Relaxed structures from a DFT study of interstitial O near the interface of Al2O3 on Ge(001)

They can include metastable forms and reference structures, such as a clean host or a free molecule. Learned potentials proposed many of the starting structures, and made any amorphous part.

A periodic cell (Al52Ge96H4O91), relaxed in HSE06:
243
Lattice="11.3521 0 0 0 11.3521 0 0.9681 0.4424 29.8057" pbc="T T T"
O 8.533 8.741 0.079
Ge 1.752 2.241 0.295
Ge 5.021 10.524 0.424
Ge 4.361 4.202 0.461
Ge 7.453 1.41 0.676
Ge 10.499 4.964 0.724
Ge 1.056 6.546 0.788
Ge 7.445 7.473 0.823
Ge 9.883 9.706 0.865
O 2.816 1.707 1.569
Ge 5.941 2.89 1.92
Ge 0.142 3.132 1.93
Ge 3.057 5.717 1.937
Ge 5.831 8.79 2.019
Ge 3.484 0.12 2.086
Ge 8.788 5.884 2.125
Ge 0.232 8.458 2.079
Ge 8.755 0.047 2.179
Ge 4.465 7.211 3.341
Ge 1.765 10.036 3.28
Ge 10.267 1.523 3.384
Ge 1.763 4.261 3.435
Ge 7.319 4.365 3.362
Ge 4.759 1.502 3.603
Ge 10.199 7.203 3.635
Ge 7.365 9.971 3.572
Ge 0.375 0.115 4.779
Ge 8.804 2.955 4.79
Ge 5.934 5.813 4.788
Ge 3.097 8.62 4.808
Ge 3.179 2.881 4.874
Ge 0.339 5.711 4.868
Ge 6.085 0.083 5.018
Ge 8.796 8.618 4.996
Ge 4.552 4.382 6.249
Ge 1.746 1.498 6.291
Ge 7.48 1.551 6.343
Ge 10.227 4.339 6.256
Ge 1.709 7.196 6.269
Ge 7.348 7.17 6.31
Ge 4.54 10.014 6.268
Ge 10.271 10.09 6.267
Ge 8.887 0.131 7.74
Ge 0.291 2.93 7.677
Ge 5.982 2.969 7.681
Ge 3.143 5.788 7.683
Ge 8.814 5.758 7.681
Ge 0.289 8.622 7.68
Ge 5.949 8.619 7.703
Ge 3.154 11.429 7.7
Ge 4.572 1.523 9.108
Ge 1.712 4.366 9.1
Ge 7.416 4.354 9.108
Ge 4.544 7.205 9.111
Ge 10.214 7.198 9.114
Ge 1.716 10.028 9.091
Ge 7.4 10.047 9.103
Ge 10.273 1.545 9.157
Ge 3.099 2.907 10.518
Ge 8.814 2.942 10.544
Ge 6.001 5.8 10.476
Ge 11.656 5.79 10.541
Ge 3.108 8.614 10.504
Ge 8.793 8.619 10.539
Ge 0.351 11.467 10.517
Ge 6.019 11.492 10.546
Ge 4.568 4.37 11.821
Ge 4.519 10.057 11.873
Ge 10.24 10.091 11.883
Ge 1.703 1.499 12.021
Ge 7.444 1.541 12.022
Ge 10.259 4.327 11.954
Ge 7.357 7.19 11.965
Ge 1.701 7.25 11.977
Ge 5.937 3.021 13.311
Ge 3.18 5.756 13.252
Ge 8.837 5.759 13.331
Ge 5.874 8.65 13.305
Ge 11.629 8.75 13.357
Ge 3.156 11.411 13.4
Ge 8.966 11.496 13.412
Ge 11.557 2.844 13.459
Ge 1.802 4.297 14.637
Ge 7.363 10.079 14.593
Ge 4.653 1.48 14.734
Ge 10.192 7.295 14.689
Ge 7.446 4.315 14.775
Ge 4.472 7.192 14.75
Ge 1.65 10.141 14.918
Ge 10.126 1.611 15.148
Ge 11.774 5.876 15.832
Ge 6.468 0.49 15.971
Ge 6.257 6.051 15.992
Ge 8.552 8.564 16.029
Ge 3.101 2.778 16.105
Ge 2.779 8.346 16.153
Ge 7.93 2.478 16.368
Ge 0.572 0.429 16.557
O 7.454 7.238 16.666
O 1.503 7.054 16.817
H 11.054 5.196 17.011
O 1.761 1.9 17.079
O 6.368 3.142 17.368
O 9.092 9.488 17.375
H 5.977 11.495 17.363
O 3.59 9.11 17.459
O 3.57 3.539 17.64
O 5.776 5.843 17.716
O 8.698 2.336 18.042
O 11.704 10.983 18.066
O 6.473 9.148 18.196
Al 5.241 4.218 18.392
Al 6.593 7.346 18.54
Al 1.832 3.144 18.564
Al 0.98 6.75 18.579
Al 4.781 9.171 18.682
O 1.677 5.084 18.797
Al 7.037 2.404 18.961
O 11.401 3.057 18.97
Al 8.344 9.36 18.981
O 5.78 1.257 19.193
O 1.251 8.317 19.176
O 10.74 6.2 19.319
O 8.134 7.567 19.379
Al 11.686 9.772 19.368
Al 9.855 2.221 19.525
O 5.054 7.675 19.569
O 6.587 3.935 19.729
O 4.353 4.775 19.816
O 10.055 9.155 19.826
O 4.448 10.392 19.913
Al 11.189 4.573 20.018
O 7.704 10.647 20.038
O 2.479 3.009 20.215
Al 6.02 11.283 20.201
O 8.101 1.881 20.324
Al 2.696 4.922 20.32
Al 9.776 7.428 20.317
O 10.256 0.698 20.544
O 9.751 3.736 20.662
O 1.349 10.692 20.681
Al 5.605 4.426 21.127
O 2.94 6.573 21.07
Al 3.088 10.478 21.071
O 1.048 4.961 21.265
Al 4.511 7.495 21.255
Al 8.536 11.664 21.332
Al 11.612 0.436 21.638
Al 8.383 3.12 21.58
O 5.638 6.125 21.688
O 11.148 7.368 21.708
O 8.757 6.978 21.807
Al 2.714 2.39 21.861
Al 1.379 6.606 21.909
O 3.441 0.654 21.996
O 4.547 3.301 22.049
O 3.501 8.994 21.988
O 6.252 11.518 21.973
O 6.232 8.511 22.101
O 0.961 1.887 22.312
O 7.246 4.214 22.323
Al 7.055 6.978 22.274
O 8.791 1.674 22.549
O 8.486 10.342 22.664
Al 4.898 0.603 23.039
Al 10.017 7.107 23.042
Al 6.747 9.868 23.095
O 11.261 10.89 23.144
O 2.562 3.244 23.487
O 1.697 6.693 23.569
Al 3.843 9.08 23.741
Al 4.283 3.457 23.796
O 5.102 10.384 23.849
O 7.371 6.439 23.944
Al 0.881 2.689 24.03
Al 9.745 10.253 23.951
Al 7.095 4.582 24.083
O 10.356 5.789 24.213
O 9.983 8.461 24.163
O 4.821 1.828 24.291
Al 8.851 1.831 24.259
O 10.279 2.887 24.398
O 4.428 7.61 24.355
O 7.363 2.757 24.549
O 5.286 4.774 24.506
O 2.578 10.032 24.623
Al 1.032 10.918 24.552
Al 12.099 5.931 24.705
O 7.119 9.115 24.826
O 9.017 11.568 24.974
O 1.289 1.24 25.051
O 0.834 4.242 25.153
Al 9.92 4.389 25.36
Al 4.891 6.354 25.402
Al 7.622 7.465 25.365
O 8.144 4.704 25.646
O 11.207 10.067 25.573
Al 10.69 8.269 25.921
Al 5.169 1.47 26.033
O 11.991 7.005 26.107
O 6.569 11.729 26.159
Al 7.298 3.23 26.302
Al 6.406 9.977 26.257
Al 3.234 10.163 26.348
O 3.706 0.595 26.438
O 9.023 7.642 26.401
O 6.322 6.873 26.462
O 2.726 3.115 26.634
Al 2.108 1.45 26.745
O 3.725 5.92 26.658
Al 8.388 11.674 26.708
O 5.656 2.975 26.789
O 8.498 2.137 26.9
Al 0.874 3.842 26.925
O 2.731 8.533 26.949
O 4.862 9.611 26.94
O 10.421 4.036 27.02
Al 2.103 6.87 27.236
O 1.68 10.988 27.216
O 7.902 9.967 27.31
Al 11.256 10.572 27.424
O 11.933 2.183 27.514
Al 3.403 4.414 27.535
O 10.687 8.913 27.64
O 9.98 11.745 27.553
Al 10.121 2.269 27.758
O 1.719 5.122 27.801
Al 8.96 8.669 27.932
Al 6.375 6.814 28.275
Al 3.853 8.617 28.414
O 6.263 5.191 28.912
O 2.506 7.334 28.949
O 7.971 7.484 28.904
H 5.56 10.446 28.886
O 2.648 1.362 28.983
O 5.205 7.767 29.039
Al 2.131 11.055 28.983
H 10.928 5.072 29.152
O 3.862 3.9 29.255
O 11.769 10.793 29.299
O 9.585 2.571 29.423
O 3.284 9.926 29.435
O 7.292 0.722 29.685

A periodic cell (Al52Ge96H4O91, charge -1, net moment 1 μB), relaxed in HSE06:
243
Lattice="11.3521 0 0 0 11.3521 0 0.9681 0.4424 29.8057" pbc="T T T"
O 8.581 8.75 0.117
Ge 2.057 2.035 0.403
Ge 4.39 4.259 0.374
Ge 4.999 10.393 0.449
Ge 7.401 1.392 0.685
Ge 10.583 4.852 0.725
Ge 1.068 6.518 0.78
Ge 7.506 7.444 0.818
Ge 9.935 9.735 0.888
O 1.643 0.27 1.17
Ge 5.838 2.862 1.868
Ge 0.285 3.027 1.92
Ge 3.083 5.707 1.923
Ge 3.175 11.082 1.995
Ge 8.793 5.759 2.08
Ge 0.188 8.375 2.114
Ge 5.877 8.721 2.055
Ge 8.755 0.052 2.179
Ge 4.428 1.446 3.346
Ge 7.275 4.282 3.336
Ge 10.302 1.497 3.372
Ge 4.469 7.165 3.368
Ge 1.74 4.297 3.451
Ge 1.705 9.779 3.471
Ge 10.111 7.133 3.623
Ge 7.344 9.986 3.569
Ge 5.88 0.093 4.847
Ge 8.778 2.89 4.766
Ge 5.928 5.749 4.785
Ge 0.343 11.389 4.796
Ge 3.109 2.865 4.859
Ge 0.274 5.685 4.879
Ge 3.097 8.459 4.937
Ge 8.744 8.59 4.991
Ge 7.357 1.489 6.241
Ge 4.529 4.322 6.239
Ge 1.704 1.454 6.285
Ge 10.177 4.286 6.251
Ge 1.657 7.087 6.343
Ge 7.313 7.131 6.309
Ge 4.509 9.984 6.264
Ge 10.231 10.032 6.278
Ge 5.953 2.921 7.669
Ge 11.599 2.883 7.673
Ge 3.112 5.692 7.712
Ge 8.786 5.724 7.679
Ge 0.257 8.579 7.703
Ge 5.923 8.592 7.699
Ge 3.122 11.398 7.699
Ge 8.788 11.438 7.681
Ge 4.543 1.487 9.109
Ge 10.194 1.5 9.116
Ge 1.673 4.295 9.122
Ge 7.379 4.32 9.097
Ge 4.504 7.172 9.096
Ge 10.182 7.157 9.127
Ge 1.682 10.003 9.095
Ge 7.366 10.009 9.11
Ge 3.073 2.86 10.534
Ge 8.78 2.915 10.535
Ge 5.969 5.776 10.466
Ge 11.632 5.754 10.548
Ge 3.079 8.587 10.501
Ge 8.768 8.59 10.546
Ge 11.646 11.445 10.498
Ge 5.991 11.462 10.549
Ge 4.539 4.348 11.818
Ge 4.49 10.031 11.874
Ge 10.211 10.067 11.889
Ge 1.661 1.465 12.019
Ge 7.416 1.521 12.022
Ge 10.23 4.296 11.954
Ge 1.677 7.227 11.978
Ge 7.327 7.165 11.964
Ge 5.918 3.013 13.311
Ge 3.161 5.74 13.255
Ge 8.816 5.741 13.328
Ge 5.854 8.632 13.307
Ge 11.614 8.735 13.36
Ge 3.128 11.39 13.399
Ge 8.941 11.482 13.416
Ge 11.536 2.828 13.465
Ge 1.781 4.289 14.643
Ge 7.336 10.072 14.598
Ge 4.63 1.472 14.727
Ge 10.173 7.281 14.687
Ge 7.428 4.306 14.78
Ge 4.455 7.177 14.755
Ge 1.631 10.133 14.928
Ge 10.109 1.599 15.154
Ge 11.757 5.873 15.842
Ge 6.444 0.488 15.975
Ge 6.252 6.054 15.999
Ge 8.543 8.567 16.026
Ge 3.092 2.78 16.109
Ge 2.773 8.346 16.157
Ge 7.92 2.473 16.376
Ge 0.567 0.44 16.565
O 7.448 7.243 16.667
O 1.488 7.059 16.817
H 11.044 5.191 17.023
O 1.758 1.908 17.09
O 6.373 3.157 17.372
O 9.094 9.497 17.363
H 5.937 11.497 17.362
O 3.601 9.107 17.454
O 3.572 3.548 17.64
O 5.773 5.859 17.724
O 8.706 2.351 18.046
O 11.705 11.001 18.077
O 6.476 9.165 18.194
Al 5.246 4.232 18.399
Al 1.843 3.17 18.576
Al 0.988 6.771 18.587
Al 6.595 7.365 18.552
Al 4.784 9.188 18.688
O 1.692 5.11 18.8
Al 7.052 2.428 18.972
O 11.411 3.084 18.977
Al 8.358 9.38 18.977
O 5.801 1.272 19.185
O 1.266 8.342 19.171
O 10.75 6.222 19.322
O 8.145 7.588 19.375
Al 11.704 9.797 19.384
Al 9.867 2.244 19.54
O 5.064 7.701 19.584
O 6.59 3.959 19.726
O 4.364 4.805 19.817
O 10.068 9.177 19.817
O 4.459 10.416 19.913
Al 11.202 4.599 20.031
O 7.725 10.673 20.027
O 2.493 3.042 20.224
Al 6.039 11.3 20.198
O 8.116 1.914 20.335
Al 2.712 4.956 20.329
Al 9.792 7.456 20.32
O 10.274 0.726 20.556
O 9.767 3.761 20.673
O 1.367 10.722 20.688
Al 5.623 4.463 21.133
O 2.961 6.609 21.076
Al 3.108 10.513 21.088
Al 8.54 0.338 21.345
O 1.065 5.001 21.267
Al 4.532 7.539 21.285
Al 8.406 3.143 21.604
Al 11.635 0.473 21.655
O 5.662 6.162 21.688
O 11.17 7.409 21.701
O 8.78 7.021 21.806
Al 2.735 2.43 21.877
Al 1.399 6.646 21.914
O 3.474 0.695 21.993
O 3.521 9.036 22.009
O 6.29 11.56 21.96
O 4.554 3.353 22.053
O 6.26 8.547 22.089
O 0.99 1.923 22.32
O 7.264 4.252 22.316
Al 7.079 7.013 22.277
O 8.812 1.695 22.561
O 8.513 10.365 22.661
Al 4.936 0.643 23.035
Al 10.041 7.158 23.045
Al 6.776 9.889 23.107
O 11.304 10.93 23.163
O 2.581 3.291 23.496
O 1.721 6.736 23.57
Al 4.302 3.502 23.81
Al 3.859 9.134 23.776
O 5.139 10.423 23.836
O 7.407 6.481 23.942
Al 9.787 10.291 23.944
Al 0.912 2.723 24.061
Al 7.124 4.623 24.085
O 10.375 5.838 24.198
O 10.026 8.512 24.164
O 4.875 1.879 24.27
Al 8.887 1.866 24.276
O 4.468 7.645 24.324
O 10.309 2.923 24.385
O 7.404 2.805 24.532
O 5.315 4.821 24.504
Al 1.07 10.982 24.595
Al 12.112 5.989 24.707
O 2.611 10.09 24.652
O 7.149 9.146 24.825
O 9.068 11.593 24.965
O 1.318 1.297 25.087
O 12.164 4.3 25.152
Al 9.97 4.426 25.354
Al 4.911 6.404 25.401
Al 7.664 7.5 25.371
O 8.187 4.747 25.636
O 11.262 10.112 25.607
Al 10.735 8.347 25.94
Al 5.228 1.508 26.015
O 6.626 0.41 26.13
O 12.007 7.066 26.098
Al 7.358 3.267 26.291
Al 6.436 10.018 26.256
O 3.762 0.654 26.393
O 9.065 7.707 26.403
Al 3.241 10.248 26.414
O 6.355 6.909 26.453
O 2.725 3.214 26.569
O 3.728 5.985 26.636
Al 8.451 11.69 26.695
O 8.565 2.155 26.839
O 5.729 2.999 26.776
Al 2.19 1.522 26.851
Al 0.888 3.887 26.928
O 2.758 8.574 26.938
O 4.894 9.649 26.932
O 10.43 4.082 27.028
Al 2.11 6.93 27.231
O 7.936 10.01 27.308
O 1.754 11.061 27.299
O 11.941 2.242 27.533
Al 3.388 4.485 27.525
Al 11.358 10.627 27.498
O 10.023 0.41 27.58
O 10.735 8.968 27.67
Al 10.147 2.296 27.767
O 1.713 5.194 27.789
Al 9.008 8.732 27.941
Al 6.425 6.855 28.266
Al 3.865 8.648 28.401
O 2.765 1.561 28.72
O 7.999 7.561 28.89
H 5.709 10.268 28.889
O 6.461 5.262 28.963
O 2.476 7.406 28.955
O 5.189 7.737 29.012
O 3.981 4.048 29.165
H 10.969 4.982 29.165
Al 2.248 11.259 29.234
O 9.502 2.566 29.408
O 3.372 9.992 29.385
O 11.84 10.852 29.356
O 7.203 0.692 29.765

A periodic cell (Al52Ge96H4O91, charge -2), relaxed in HSE06:
243
Lattice="11.3521 0 0 0 11.3521 0 0.9681 0.4424 29.8057" pbc="T T T"
O 8.583 8.75 0.122
Ge 2.366 1.955 0.426
Ge 4.403 4.286 0.357
Ge 4.989 10.38 0.471
Ge 7.386 1.384 0.698
Ge 10.588 4.802 0.771
Ge 1.057 6.496 0.783
Ge 7.506 7.443 0.827
Ge 9.938 9.737 0.899
O 1.593 0.17 1.204
Ge 0.372 2.917 1.796
Ge 5.82 2.867 1.862
Ge 3.075 5.692 1.934
Ge 3.15 11.066 2.002
Ge 8.789 5.748 2.079
Ge 0.188 8.362 2.121
Ge 5.879 8.716 2.074
Ge 8.764 0.062 2.193
Ge 4.418 1.437 3.336
Ge 10.328 1.533 3.347
Ge 7.269 4.27 3.338
Ge 1.697 4.254 3.416
Ge 4.458 7.157 3.374
Ge 1.693 9.766 3.491
Ge 10.104 7.124 3.623
Ge 7.349 9.989 3.575
Ge 5.877 0.095 4.849
Ge 3.096 2.866 4.842
Ge 8.781 2.878 4.758
Ge 5.922 5.741 4.785
Ge 0.326 11.392 4.788
Ge 0.276 5.668 4.864
Ge 3.09 8.448 4.95
Ge 8.746 8.586 4.994
Ge 7.357 1.489 6.242
Ge 4.519 4.312 6.234
Ge 10.173 4.281 6.245
Ge 1.701 1.449 6.277
Ge 1.647 7.072 6.344
Ge 7.309 7.126 6.306
Ge 4.508 9.979 6.264
Ge 10.23 10.034 6.281
Ge 5.946 2.917 7.666
Ge 11.597 2.879 7.667
Ge 3.106 5.682 7.713
Ge 8.784 5.72 7.676
Ge 0.253 8.573 7.7
Ge 5.92 8.587 7.7
Ge 3.119 11.395 7.695
Ge 8.783 11.435 7.683
Ge 4.537 1.485 9.108
Ge 10.193 1.497 9.115
Ge 1.667 4.289 9.123
Ge 7.374 4.317 9.093
Ge 4.5 7.165 9.094
Ge 10.177 7.154 9.127
Ge 1.679 9.999 9.092
Ge 7.361 10.006 9.111
Ge 3.068 2.856 10.536
Ge 8.777 2.913 10.532
Ge 5.966 5.772 10.465
Ge 11.628 5.751 10.548
Ge 3.077 8.584 10.499
Ge 8.764 8.587 10.547
Ge 11.645 11.442 10.497
Ge 5.986 11.46 10.549
Ge 4.535 4.345 11.818
Ge 4.486 10.028 11.875
Ge 10.209 10.065 11.889
Ge 1.657 1.462 12.022
Ge 7.413 1.519 12.021
Ge 10.225 4.295 11.954
Ge 1.673 7.224 11.977
Ge 7.323 7.163 11.964
Ge 5.915 3.011 13.312
Ge 3.159 5.74 13.255
Ge 8.811 5.74 13.329
Ge 5.85 8.631 13.308
Ge 11.612 8.734 13.362
Ge 3.125 11.388 13.401
Ge 8.94 11.48 13.415
Ge 11.532 2.827 13.466
Ge 1.778 4.289 14.643
Ge 7.333 10.073 14.598
Ge 4.627 1.472 14.73
Ge 10.17 7.279 14.688
Ge 7.424 4.306 14.781
Ge 4.453 7.178 14.757
Ge 1.629 10.132 14.93
Ge 10.108 1.595 15.153
Ge 11.755 5.873 15.843
Ge 6.445 0.492 15.975
Ge 6.249 6.055 16.002
Ge 8.54 8.568 16.026
Ge 3.091 2.781 16.111
Ge 2.773 8.347 16.161
Ge 7.928 2.474 16.375
Ge 0.566 0.439 16.567
O 7.446 7.244 16.669
O 1.485 7.06 16.819
H 11.043 5.192 17.026
O 1.758 1.91 17.095
O 6.378 3.165 17.372
O 9.093 9.499 17.363
H 5.939 11.494 17.359
O 3.599 9.108 17.461
O 3.573 3.55 17.641
O 5.77 5.864 17.727
O 8.709 2.353 18.049
O 11.705 11.002 18.08
O 6.474 9.168 18.195
Al 5.248 4.235 18.401
Al 1.845 3.175 18.58
Al 0.989 6.773 18.588
Al 6.592 7.369 18.555
Al 4.784 9.193 18.693
O 1.697 5.114 18.8
Al 7.056 2.433 18.972
O 11.413 3.088 18.981
Al 8.359 9.383 18.978
O 5.806 1.275 19.179
O 1.264 8.344 19.172
O 10.75 6.222 19.321
O 8.146 7.591 19.372
Al 11.706 9.801 19.389
Al 9.868 2.245 19.548
O 5.064 7.707 19.59
O 6.591 3.963 19.725
O 4.367 4.809 19.817
O 10.069 9.178 19.816
O 4.461 10.424 19.914
Al 11.202 4.601 20.036
O 7.728 10.677 20.026
O 2.497 3.047 20.224
Al 6.043 11.307 20.197
O 8.118 1.92 20.339
Al 2.716 4.962 20.331
Al 9.794 7.457 20.32
O 10.275 0.729 20.56
O 9.77 3.763 20.679
O 1.371 10.727 20.689
Al 5.628 4.468 21.136
O 2.963 6.615 21.078
Al 3.112 10.521 21.093
O 1.068 5.005 21.265
Al 4.534 7.548 21.297
Al 8.533 0.34 21.356
Al 8.409 3.144 21.614
Al 11.637 0.478 21.661
O 5.665 6.168 21.686
O 11.171 7.41 21.7
O 8.782 7.018 21.799
Al 2.737 2.436 21.88
Al 1.401 6.648 21.917
O 3.483 0.704 21.99
O 3.522 9.045 22.011
O 6.303 11.578 21.953
O 4.556 3.359 22.054
O 6.27 8.553 22.082
O 0.994 1.931 22.315
O 7.265 4.26 22.311
Al 7.083 7.017 22.275
O 8.812 1.696 22.567
O 8.519 10.365 22.665
Al 4.947 0.653 23.032
Al 10.039 7.156 23.044
Al 6.785 9.886 23.116
O 11.313 10.936 23.164
O 2.584 3.299 23.496
O 1.725 6.73 23.57
Al 4.305 3.507 23.814
Al 3.859 9.148 23.783
O 5.146 10.43 23.821
O 7.415 6.486 23.936
Al 9.802 10.293 23.954
Al 0.915 2.727 24.068
Al 7.125 4.63 24.084
O 10.377 5.834 24.187
O 10.015 8.509 24.158
O 4.879 1.884 24.269
Al 8.887 1.87 24.286
O 4.479 7.649 24.293
O 10.309 2.927 24.372
O 7.404 2.816 24.521
O 5.316 4.83 24.497
Al 1.072 10.995 24.614
Al 12.111 5.99 24.709
O 2.612 10.099 24.655
O 7.146 9.145 24.825
O 9.064 11.593 24.96
O 1.315 1.31 25.09
O 12.157 4.301 25.153
Al 9.976 4.425 25.35
Al 4.9 6.416 25.392
Al 7.661 7.5 25.373
O 8.191 4.754 25.629
O 11.238 10.117 25.59
Al 10.72 8.355 25.938
Al 5.231 1.509 26.018
O 6.628 0.409 26.122
O 11.99 7.08 26.084
Al 7.366 3.272 26.285
Al 6.435 10.019 26.259
O 3.765 0.661 26.393
O 6.349 6.902 26.446
O 9.057 7.714 26.407
Al 3.234 10.26 26.433
O 2.715 3.225 26.587
O 3.69 6.006 26.595
Al 8.452 11.689 26.69
O 8.578 2.154 26.806
O 5.744 2.997 26.769
Al 2.205 1.529 26.907
Al 0.881 3.882 26.937
O 2.742 8.58 26.932
O 4.889 9.64 26.906
O 10.423 4.075 27.022
Al 2.081 6.947 27.228
O 7.936 10.014 27.304
O 1.739 11.069 27.278
Al 3.357 4.528 27.52
Al 11.359 10.633 27.511
O 10.018 0.409 27.579
O 11.937 2.242 27.552
O 10.733 8.974 27.664
Al 10.144 2.294 27.773
O 1.679 5.22 27.767
Al 9.009 8.743 27.953
Al 6.436 6.854 28.265
Al 3.846 8.631 28.397
O 2.792 1.54 28.738
O 7.992 7.586 28.893
H 5.721 10.224 28.919
O 6.533 5.282 28.992
O 2.455 7.407 28.954
O 5.171 7.712 28.986
O 4.008 4.169 29.113
H 10.972 5.032 29.19
O 3.369 9.992 29.347
Al 2.246 11.27 29.285
O 9.469 2.557 29.398
O 11.835 10.841 29.352
O 7.197 0.673 29.779
